The reaction Ru(EtCp)2 → C14H17Ru* + H* (by C-H scission; Ru(EtCp)2 = bis(ethylcyclopentadienyl)ruthenium) at a full inhibitor layer of CF3COOH (bound by CF3COOH → C2O2F3* + ½ H2; 6.1 per nm²), less one molecule per cell, on bare Cu(111) (1.48 nm² cell, gas at 10 Pa) was studied in transition-state theory on rev-vdW-DF2//r2SCAN+rVV10 (remark: not checked against measurements; assumes that the H is carried off; the adsorbed precursor is ionized, so this holds only at about one per cell; with estimated vibrations), where its log10 of the net rate per site in s⁻¹, ignoring competing reactions (150 °C) equals -7.6, its log10 of the net rate per site in s⁻¹, ignoring competing reactions (250 °C) equals -6.3 and its log10 of the net rate per site in s⁻¹, ignoring competing reactions (350 °C) equals -5.3.

The reaction O-H* + Si(nPr)(OMe)3 → O-Si(nPr)(OMe)2* + MeOH (Si(nPr)(OMe)3 = trimethoxy(propyl)silane) on amorphous Ta2O5 with 4.7 OH per 100 Å² of surface (1.27 nm² cell, gas at 10 Pa) was studied in transition-state theory on rev-vdW-DF2//r2SCAN+rVV10 (remark: this method missed its lab check on sticking probabilities; one patch of a glass that a learned potential made; other bonds change too; the saddle may be that of another motion; the slab has a lower form), where its log10 of the net rate per site in s⁻¹, ignoring competing reactions (150 °C) equals -0.9, its log10 of the net rate per site in s⁻¹, ignoring competing reactions (250 °C) equals -1.6, its log10 of the net rate per site in s⁻¹, ignoring competing reactions (350 °C) equals -2.1 and its log10 of the net rate per site in s⁻¹, ignoring competing reactions (450 °C) equals -2.4.

Within transition-state theory on rev-vdW-DF2//r2SCAN+rVV10, the reaction [C2H2N3]H* + Hf(NMe2)4 → [C2H2N3]Hf(NMe2)3* + HNMe2 (Hf(NMe2)4 = tetrakis(dimethylamido)hafnium) at a full inhibitor layer of 1,2,4-triazole (bound by triazole → C2H3N3*; 3.8 per nm²), less one molecule per cell, on bare ruthenium(0001) (1.57 nm² cell, gas at 10 Pa) (remark: not checked against measurements; from a constrained structure, not a true saddle; the separated products may be too high; the top may be a constrained point on the way into the layer; with estimated vibrations) is found to have a log10 of the net rate per site in s⁻¹, ignoring competing reactions (150 °C) of 1.7, a log10 of the net rate per site in s⁻¹, ignoring competing reactions (250 °C) of 0.2 and a log10 of the net rate per site in s⁻¹, ignoring competing reactions (350 °C) of -0.8.

The reaction MoCl5 → MoCl4* + Cl* at a full inhibitor layer of acetylacetone (enol) (bound by Hacac + OH* → C5H7O2* + H2O; 2.0 per nm²), less one molecule per cell, on amorphous TiO2 with 4.1 OH per 100 Å² of surface (1.46 nm² cell, gas at 10 Pa) was studied in transition-state theory on HSE06-D3(BJ)//r2SCAN+rVV10 (remark: not checked against measurements; from a constrained structure, not a true saddle; one patch of a glass that a learned potential made; the product can fall back, so it assumes a further step that takes 1 s; the true top may be higher; with estimated vibrations), where its log10 of the net rate per site in s⁻¹, ignoring competing reactions (250 °C) equals 2.1, its log10 of the net rate per site in s⁻¹, ignoring competing reactions (400 °C) equals -1.4 and its log10 of the net rate per site in s⁻¹, ignoring competing reactions (550 °C) equals -3.7.

The reaction Ru(PhEt)(Et-chd) → Ru(PhEt)* + Et-chd (Ru(PhEt)(Et-chd) = (1-ethyl-1,4-cyclohexadiene)(ethylbenzene)ruthenium) on hydroxylated m-ZrO2(-111) with 4.5 bridging OH/nm² (1.33 nm² cell, gas at 10 Pa) was studied in transition-state theory on ωB97M-V//r2SCAN+rVV10 (remark: r2SCAN+rVV10 missed its lab check on sticking probabilities; a lower path may exist; a structure isn't fully relaxed; with estimated vibrations), where its log10 of the net rate per site in s⁻¹, ignoring competing reactions (150 °C) equals -11.9, its log10 of the net rate per site in s⁻¹, ignoring competing reactions (250 °C) equals -9.8, its log10 of the net rate per site in s⁻¹, ignoring competing reactions (350 °C) equals -8.5 and its log10 of the net rate per site in s⁻¹, ignoring competing reactions (450 °C) equals -7.5.

The reaction O-H* + MoO2Cl2 → O-MoO2Cl* + HCl at a full inhibitor layer of benzotriazole (bound by benzotriazole + OH* → C6H4N3* + H2O; 2.1 per nm²), less one molecule per cell, on amorphous SiO2 with 4.1 OH per 100 Å² of surface (1.45 nm² cell, gas at 10 Pa) was studied in transition-state theory on ωB97M-V//r2SCAN+rVV10 (remark: not checked against measurements; one patch of a glass that a learned potential made; the reference layer relaxed to a lower form; the slab has a lower form; with estimated vibrations), where its log10 of the net rate per site in s⁻¹, ignoring competing reactions (250 °C) equals -3.5, its log10 of the net rate per site in s⁻¹, ignoring competing reactions (400 °C) equals -2.9 and its log10 of the net rate per site in s⁻¹, ignoring competing reactions (550 °C) equals -2.4.

Within transition-state theory on optB88-vdW//r2SCAN+rVV10, the reaction MoCp2H2 → C10H11Mo* + H* (by C-H scission; MoCp2H2 = bis(cyclopentadienyl)dihydridomolybdenum) at a full inhibitor layer of (dimethylamino)trimethylsilane (bound by SiMe3(NMe2) → SiC5H14N* + ½ H2; 2.0 per nm²) on bare molybdenum(110) (1.54 nm² cell, gas at 10 Pa) (remark: not checked against measurements; from a constrained structure, not a true saddle; the inhibitors move aside, over an unknown barrier; the top may be a constrained point on the way into the layer; with estimated vibrations) is found to have a log10 of the net rate per site in s⁻¹, ignoring competing reactions (150 °C) of -1.2, a log10 of the net rate per site in s⁻¹, ignoring competing reactions (250 °C) of -1.2 and a log10 of the net rate per site in s⁻¹, ignoring competing reactions (350 °C) of -1.1.

The reaction SiHCl3 → SiHCl2* + Cl* (opening one of the surface's Si-Si bonds) on H-terminated Si(100)-(2×1), one H per surface dimer atom (1.18 nm² cell, gas at 10 Pa) was studied in transition-state theory on HSE06-D3(BJ)//r2SCAN+rVV10 (remark: r2SCAN+rVV10 missed its lab check on sticking probabilities; a lower path may exist; with estimated vibrations), where its log10 of the net rate per site in s⁻¹, ignoring competing reactions (150 °C) equals -23.8, its log10 of the net rate per site in s⁻¹, ignoring competing reactions (250 °C) equals -19.2, its log10 of the net rate per site in s⁻¹, ignoring competing reactions (350 °C) equals -16.0 and its log10 of the net rate per site in s⁻¹, ignoring competing reactions (450 °C) equals -13.7.

Within transition-state theory on r2SCAN+rVV10, the reaction [C4H10O3P]H* + Hf(OtBu)4 → [C4H10O3P]Hf(OtBu)3* + tBuOH (Hf(OtBu)4 = tetrakis(tert-butoxo)hafnium) at a full inhibitor layer of butylphosphonic acid (bound by BuPO3H2 → PC4H10O3* + ½ H2; 5.4 per nm²) on bare tungsten(110) (1.48 nm² cell, gas at 10 Pa) (remark: not checked against measurements; a lower path may exist; from a constrained structure, not a true saddle; the final products' energy is unknown; with estimated vibrations) is found to have a log10 of the net rate per site in s⁻¹, ignoring competing reactions (150 °C) of -67.4, a log10 of the net rate per site in s⁻¹, ignoring competing reactions (250 °C) of -55.9 and a log10 of the net rate per site in s⁻¹, ignoring competing reactions (350 °C) of -48.1.

The reaction N-H* + MoO2Cl2 → N-MoO2Cl* + HCl at a full inhibitor layer of butanoic acid (bound by nPrCOOH + NH2* → C4H7O2* + NH3; 4.3 per nm²), less one molecule per cell, on amorphous Si3N4 with 4.3 NH2 and 4.3 NH per nm² (1.16 nm² cell, gas at 10 Pa) was studied in transition-state theory on ωB97M-V//r2SCAN+rVV10 (remark: not checked against measurements; its edge-sharing tetrahedra may be unusually reactive; one patch of a glass that a learned potential made; the slab has a lower form; with estimated vibrations), where its log10 of the net rate per site in s⁻¹, ignoring competing reactions (250 °C) equals -6.4, its log10 of the net rate per site in s⁻¹, ignoring competing reactions (400 °C) equals -5.1 and its log10 of the net rate per site in s⁻¹, ignoring competing reactions (550 °C) equals -4.3.

The reaction O-H* + MoCl5 → O-MoCl4* + HCl at a full inhibitor layer of butanethiol (bound by BuSH + OH* → C4H9S* + H2O; 5.6 per nm²), less one molecule per cell, on Cu2O(100) with 5.6 bridging OH per 100 Å² (model for the native oxide on copper) (1.43 nm² cell, gas at 10 Pa) was studied in transition-state theory on rev-vdW-DF2//r2SCAN+rVV10 (remark: not checked against measurements; with estimated vibrations), where its log10 of the net rate per site in s⁻¹, ignoring competing reactions (250 °C) equals -1.8, its log10 of the net rate per site in s⁻¹, ignoring competing reactions (400 °C) equals -1.7 and its log10 of the net rate per site in s⁻¹, ignoring competing reactions (550 °C) equals -1.5.

The reaction O-[C3H9Si]* + MoF6 → O-MoF5* + [C3H9Si]F at a full inhibitor layer of (dimethylamino)trimethylsilane (bound by SiMe3(NMe2) + H* → SiC3H9* + C2H7N; 2.7 per nm²) on amorphous Al2O3 with 7.2 OH per nm² (1.11 nm² cell, gas at 10 Pa) was studied in transition-state theory on HSE06-D3(BJ)//r2SCAN+rVV10 (remark: not checked against measurements; one patch of a glass that a learned potential made; the slab has a lower form; with estimated vibrations), where its log10 of the net rate per site in s⁻¹, ignoring competing reactions (250 °C) equals -9.0, its log10 of the net rate per site in s⁻¹, ignoring competing reactions (400 °C) equals -7.3 and its log10 of the net rate per site in s⁻¹, ignoring competing reactions (550 °C) equals -6.1.

Within transition-state theory on HSE06-D3(BJ)//r2SCAN+rVV10, the reaction N-H* + HfCp2Cl2 → N-Hf(C5H5)Cl2* + CpH (with that N pulled off the surface, so that the unit has no bond to the surface; HfCp2Cl2 = dichlorobis(cyclopentadienyl)hafnium) on AlN(0001) with 0.75 ML NH2 + 0.25 ML NH3 on the surface Al atoms (1.00 nm² cell, gas at 10 Pa) (remark: r2SCAN+rVV10 missed its lab check on sticking probabilities; a higher saddle may lie on the way; a lower path may exist; a product has no bond to the surface, and might desorb; the polar slab has an unscreened field; with estimated vibrations) is found to have a log10 of the net rate per site in s⁻¹, ignoring competing reactions (150 °C) of -28.6, a log10 of the net rate per site in s⁻¹, ignoring competing reactions (250 °C) of -23.4, a log10 of the net rate per site in s⁻¹, ignoring competing reactions (350 °C) of -19.8 and a log10 of the net rate per site in s⁻¹, ignoring competing reactions (450 °C) of -17.2.

Within transition-state theory on optB88-vdW//r2SCAN+rVV10, the reaction [C2H3O2]* + MoO2Cl2 → Cl* + [C2H3O2]MoO2Cl* at a full inhibitor layer of acetic acid (bound by AcOH + OH* → C2H3O2* + H2O; 5.7 per nm²) on wurtzite CoO(0001) with 5.7 bridging OH per nm² (a model of cobalt's native oxide) (1.40 nm² cell, gas at 10 Pa) (remark: not checked against measurements; from a constrained structure, not a true saddle; in the adsorbed product the ligand only bridges to the surface; its electronic state is in doubt; the product can fall back, so it assumes a further step that takes 1 s; this method nearly closes the oxide's gap; with estimated vibrations) is found to have a log10 of the net rate per site in s⁻¹, ignoring competing reactions (250 °C) of -5.9, a log10 of the net rate per site in s⁻¹, ignoring competing reactions (400 °C) of -7.5 and a log10 of the net rate per site in s⁻¹, ignoring competing reactions (550 °C) of -8.5.

The reaction Ru(tmm)(CO)3 → Ru(tmm)(CO)2* + CO (Ru(tmm)(CO)3 = tricarbonyl(trimethylenemethane)ruthenium) at a full inhibitor layer of trimethoxy(propyl)silane (bound by Si(nPr)(OMe)3 + H* → SiC5H13O2* + CH4O; 2.0 per nm²), less one molecule per cell, on native oxide of tungsten, modeled as amorphous WO3 with 4.1 OH per nm² (1.46 nm² cell, gas at 10 Pa) was studied in transition-state theory on rev-vdW-DF2//r2SCAN+rVV10 (remark: not checked against measurements; a structure isn't fully relaxed; from a constrained structure, not a true saddle; one patch of a glass that a learned potential made; with estimated vibrations), where its log10 of the net rate per site in s⁻¹, ignoring competing reactions (150 °C) equals -18.9, its log10 of the net rate per site in s⁻¹, ignoring competing reactions (250 °C) equals -15.4 and its log10 of the net rate per site in s⁻¹, ignoring competing reactions (350 °C) equals -13.0.

The reaction Hf(NMe2)4 → Hf(NMe2)3* + NMe2* (Hf(NMe2)4 = tetrakis(dimethylamido)hafnium) at a full inhibitor layer of ethanol (bound by EtOH + OH* → C2H5O* + H2O; 3.4 per nm²), less one molecule per cell, on amorphous MoO3 with 4.1 OH per nm² (a model of molybdenum's native oxide) (1.46 nm² cell, gas at 10 Pa) was studied in transition-state theory on HSE06-D3(BJ)//r2SCAN+rVV10 (remark: not checked against measurements; a structure isn't fully relaxed; from a constrained structure, not a true saddle; one patch of a glass that a learned potential made; other bonds change too; the product can fall back, so it assumes a further step that takes 1 s; with estimated vibrations), where its log10 of the net rate per site in s⁻¹, ignoring competing reactions (150 °C) equals -0.6, its log10 of the net rate per site in s⁻¹, ignoring competing reactions (250 °C) equals -0.4 and its log10 of the net rate per site in s⁻¹, ignoring competing reactions (350 °C) equals -0.3.